Computed values

1. Ag₂B in P6₃/mmc, no. 194: AM05 density of states N(E) averaged over approximately EF ± 0.2 eV 0.341 states/eV per atom